{"formula": "7M weberite Ca2Ta2O7", "xc": "DFT-LDA", "high-frequency relative permittivity": 4.75}
{"formula": "tetragonal BaO2", "xc": "revPBE", "high-frequency relative permittivity": 3.44}